Calculated properties

- SrTiSi2O7 (Cmcm, no. 63): r2SCAN vibrational free energy (50 K) 86 meV/atom, vibrational free energy (100 K) 85 meV/atom, vibrational free energy (200 K) 76 meV/atom, vibrational free energy (298 K) 62 meV/atom, vibrational free energy (600 K) -16 meV/atom, vibrational free energy (1000 K) -170 meV/atom
- SmCu3Fe4O12 (Im-3): r²SCAN+U vibrational free energy (50 K) 67 meV/atom, vibrational free energy (100 K) 66 meV/atom, vibrational free energy (200 K) 59 meV/atom, vibrational free energy (298 K) 44 meV/atom, vibrational free energy (600 K) -37 meV/atom, vibrational free energy (1000 K) -200 meV/atom